Computed values

| Compound | Symmetry | Case | Functional | Remark | Result |
|---|---|---|---|---|---|
| In<sub>3</sub>Al<sub>2</sub>Sb<sub>5</sub> (indium aluminum antimonide) | I-4m2 | (100) face, slab thickness = 4.5 Å | HSE12s | doubtful: it includes the strain energy of another functional's geometry | surface energy 0.42 J m⁻² |
| Rb2KCu3As2 | R-3m | neutral potassium-on-rubidium antisite, calculated in a cell of 32 atoms | HSE06 | - | calculated widest gap in the density of states around E<sub>F</sub> 2.066 eV; calculated HOMO-LUMO gap 2.066 eV |
| TiSiO4 | F-43m | neutral Ti-on-Si antisite, 24-atom cell, from the pure elements | r2SCAN | - | formation energy E<sub>f</sub> -0.20 eV |
| BaAg2In2 | P4/nmm | - | r2SCAN | - | heat of formation -0.35 eV/atom |
| intermetallic FeIr<sub>2</sub>Ni<sub>8</sub> (001) | C2/m | slab thickness = 10.9 Å | PBEsol | - | near-Fermi-level density of states (DOS, window half-width ≈ 0.2 eV) 1.404 states/eV per atom; DOS spin polarization near E<sub>F</sub> -35.79 %; maximum spin magnetic moment on a single atom 2.853 μ_B |
| K<sub>2</sub>Cd<sub>2</sub>F<sub>2</sub>BrCl<sub>3</sub> | Pm | - | r2SCAN | - | mean atomic volume 27.1 Å³ per atom |
| Mg<sub>2</sub>Si<sub>3</sub>O<sub>8</sub> (110) | C2/m | slab thickness = 14.2 Å | optB88-vdW | - | IP 7.75 eV |
| Ti3AgS6 | R-3 | - | r2SCAN | - | heat of formation -1.38 eV/atom |
| rock salt nickel oxide | - | Au<sub>Ni</sub> center, 12.5% Au doping | LDA+U | not the ground state | net μ<sub>spin</sub> per cell 13 μ_B; maximum spin magnetic moment on a single atom 1.784 μ_B |
| intermetallic EuGa<sub>4</sub> | I4/mmm | - | HSE06 | - | calculated band gap E<sub>g</sub> 0.00 eV |
| Na<sub>2</sub>ThAg<sub>2</sub>Se<sub>4</sub> (sodium thorium silver selenide) | C2/m | (001) face, slab thickness = 13.9 Å | HSE06 | - | calculated band gap E<sub>g</sub> 2.15 eV |
| Ag<sub>3</sub>TeSe<sub>3</sub>Br | R3m | - | PET-OMAD-S (machine-learned potential) | - | mean atomic volume 27.4 Å³ per atom |
| Mg<sub>2</sub>Zr<sub>2</sub>PdAuIn<sub>2</sub> | P-4m2 | - | SOGGA | - | mean atomic volume 19.2 Å³ per atom |
| intermetallic LiSrBi (100) | Pnma | slab thickness = 8.1 Å | HSE06 | doubtful: the cells may differ in a second way, such as a distortion that only some of them made, so their differences needn't come from the stated change | calculated direct band gap 0.867 eV |
| intermetallic LaCo<sub>2</sub>Zn<sub>5</sub> | - | (010)-oriented slab, slab thickness of about 7 Å, indexed in the ordered cell, Zn atoms nearest the surface replaced with Cd | WC | - | calculated band gap E<sub>g</sub> 0.00 eV |
| intermetallic Ti<sub>2</sub>CdAu | P2<sub>1</sub>/m | - | BEEF-vdW | doubtful: it includes the strain energy of another functional's geometry | heat of formation -0.15 eV/atom |
| Ge<sub>2</sub>Si<sub>5</sub> (001) | C2/m | 17.6 Å thick hydrogen-passivated film | r2SCAN | - | IP 4.58 eV |
| CdHg<sub>2</sub>Zn<sub>2</sub>Te<sub>5</sub> (cadmium mercury zinc telluride) | P1 | - | r2SCAN | - | lattice parameter a 4.509 Å; b 4.509 Å; unit-cell parameter c 18.68 Å |
| Na<sub>2</sub>TiTeO<sub>6</sub> | R-3 | - | r²SCAN+D3(BJ)-ATM | - | mean atomic volume 10.9 Å³ per atom |
| intermetallic TaCo<sub>2</sub>Ni (0001) | R-3m | slab thickness = 6.2 Å | PBEsol | - | magnetization M 0.32 μB per atom |
| intermetallic Y<sub>2</sub>MnGa<sub>3</sub> (10-10) | P6<sub>3</sub>/mmc | slab thickness = 14.3 Å | r²SCAN+rVV10 | - | magnetization M 0.59 μB per atom |
| MgRh3Zn2O8 | R-3m | neutral Mg-on-Rh antisite, 28-atom cell | PBEsol | - | near-Fermi-level density of states (DOS, window half-width ≈ 0.4 eV) 0.582 states/eV per atom |
| BaAg<sub>2</sub>HfSe<sub>4</sub> (barium silver hafnium selenide) | I222 | (100) face, slab thickness = 10.0 Å | LDA | doubtful: it includes the strain energy of another functional's geometry | surface energy 0.54 J m⁻² |
| BaMnPF (100) | P4/nmm | slab thickness = 7.9 Å | r2SCAN | - | surface energy 0.79 J m⁻² |